{"compound": "beta-lithium orthotantalate", "system": "Va_Li center, Wyck. 8f, x/a = 0.19, y/b = 0.12, z/c = 0.89", "method": "r²SCAN with HSE06 band edges", "transition level above valence band (0/-1) [eV]": 1.30, "transition level below conduction band (0/-1) [eV]": 4.91}
{"compound": "zinc-blende InP", "space_group": "F-43m", "system": "Zn on In's site next to a vacancy of P", "method": "r²SCAN", "binding energy (positive if they attract) (Zn_In(-1) + v_P(+3) → Zn_In–v_P(+2)) [eV]": 1.21, "binding energy (positive if they attract) (Zn_In(-1) + v_P(+1) → Zn_In–v_P(0)) [eV]": 0.70}
{"compound": "tetragonal BaHfN2", "space_group": "P4/nmm, no. 129", "system": "Al_Hf center, defect formation energy minimized over growth conditions", "method": "r²SCAN with HSE06 band edges", "formation energy with Fermi level in mid gap [eV]": 1.74}
{"compound": "A-lanthanum oxide", "system": "H_i-Va_O complex", "method": "HSE06", "remark": "the atom fills the vacancy", "binding energy (positive if they attract) (v_O(+2) + H_i(-1) → v_O–H_i(+1)) [eV]": 1.69}
{"compound": "Ge (germanium)", "system": "C_Ge-Al_Ge complex", "method": "HSE06", "binding energy (positive if they attract) (Fermi level at the valence band's top) [eV]": 0.64, "binding energy (positive if they attract) (Fermi level at mid-gap) [eV]": 0.64, "binding energy (positive if they attract) (Fermi level at the conduction band's bottom) [eV]": 0.64, "binding energy (positive if they attract) (between neutral defects) [eV]": 0.64}
{"compound": "As2Se3", "space_group": "C2/m", "system": "Ge on As's site, site 4i at 0.3 0 0.86", "method": "r²SCAN+rVV10 with HSE06 band edges", "zero phonon line (electron capture at charge 0) [eV]": 0.57, "relaxation energy (electron capture at charge 0) [eV]": 0.20, "mean phonon energy (electron capture at charge 0) [meV]": 20, "lower bound on the Huang Rhys factor (electron capture at charge 0)": 9.8, "classical barrier to nonradiative capture (electron capture at charge 0) [eV]": 0.18, "emission peak if radiative (electron capture at charge 0) [eV]": 0.37}
{"compound": "rhombohedral CaNi(CO3)2(01-12)", "space_group": "R-3, no. 148", "system": "C termination above O", "method": "r²SCAN+U", "outer atoms move out from slab middle (C) [Å]": -0.58}
{"compound": "(Co0.75Ni0.25)2MnGa", "space_group": "Fm-3m, no. 225", "system": "random solid solution", "method": "r²SCAN", "mean sizes of spin moments in atomic spheres (Co) [μB]": 1.06, "mean sizes of spin moments in atomic spheres (Ni) [μB]": 0.50, "mean sizes of spin moments in atomic spheres (Mn) [μB]": 3.16, "mean sizes of spin moments in atomic spheres (Ga) [μB]": 0.07}
{"compound": "BaBe2Si2O7", "space_group": "Pmn21", "system": "Be vacancy", "method": "r²SCAN with HSE06 band edges", "remark": "further charges may be stable", "transition level above valence band (+3/+2) [eV]": 0.41, "transition level below conduction band (+3/+2) [eV]": 7.23, "transition level above valence band (+2/0) [eV]": 1.06, "transition level below conduction band (+2/0) [eV]": 6.58, "transition level above valence band (0/-1) [eV]": 2.12, "transition level below conduction band (0/-1) [eV]": 5.52}
{"compound": "orthorhombic ScTi2N3", "space_group": "Immm, no. 71", "system": "dilute Sn dopant", "method": "r²SCAN", "remark": "it replaces Ti; with a chemical potential of -2.86 eV for the replaced atom", "heat of solution from its element [eV]": 3.39}
{"compound": "monoclinic KCu2H3Se2O10(11-2)", "space_group": "C2/m, no. 12", "system": "half a plane of O termination above HO (out of HO2), CuHSeO2 (out of KCuHSe2O2), HO (out of HO2), half a plane of O and Cu, from the bulk band edges", "method": "HSE06", "ionization energy [eV]": 8.90}
{"compound": "wurtz-kesterite Ag2CdSnS4(010)", "system": "AgCdS2 termination above SnS", "method": "r²SCAN+rVV10", "surface energy [J/m2]": 0.39}
{"compound": "monoclinic TeSe5", "space_group": "C2, no. 5", "system": "O_Se center, 4c (0.11, 0.62, 0.82)", "method": "r²SCAN+rVV10 with HSE06 band edges", "transition level above valence band (0/-2) [eV]": 0.82, "transition level below conduction band (0/-2) [eV]": 0.56}
{"compound": "monoclinic Cs2GeSe4(11-1)", "space_group": "C2/m, no. 12", "system": "Cs termination above Se", "method": "r²SCAN+rVV10", "surface energy [J/m2]": 0.20}
{"compound": "tetragonal SrSnO3", "space_group": "I4/mcm", "system": "F on O's site, site 4a at 0 0 0.25", "method": "HSE06", "transition level above valence band (+1/0) [eV]": 3.47, "transition level below conduction band (+1/0) [eV]": 0.01}
{"compound": "orthorhombic ordered Sn0.5Ge0.5O2(110)", "space_group": "Cmmm, no. 65", "system": "O termination above Ge and, on the other side, O termination above Sn", "method": "r²SCAN", "mean surface energy [J/m²]": 1.28, "mean tensile surface stress averaged over directions [N/m]": 0.2}